First-principles data

compound, symmetry, system, functional, isomer shift against InSb (Sb) [mm/s], quadrupole coupling (Sb) [mm/s], field gradient Vzz (Sb) [×10²¹ V/m²], field gradient's asymmetry (Sb)
SrRh2SnSb, P4/nmm, 121Sb Mössbauer spectrum, DFT-r2SCAN, 1.78, 2.24, -5.10, 0.00